First-principles data

LiSr₂Fe₂N₃ (C2/c) was studied in PBEsol+DMFT, where its largest local d moment surviving at long times in the paramagnet equals 2.166 Bohr magnetons and its largest instantaneous d-shell moment m_inst equals 2.534 Bohr magnetons.